DFT results

When RbCuSe in P63/mmc, No. 194 is calculated with r2SCAN+rVV10, the volume per atom is 25.5 Å³/atom. We ran r²SCAN on Na2Li2PdH4 in I4/mmm, No. 139 and found that its r2SCAN resistivity of a square wire of width 8 nm at room temperature is 48.4 μΩ-cm. We ran r2SCAN+rVV10 on NaZn2Cl5 in P21, No. 4 and found that its computed minimum direct band gap is 4.54 eV. When Sm3BiO7 in Cmcm is calculated with r²SCAN, the E_form is -2.93 eV/atom.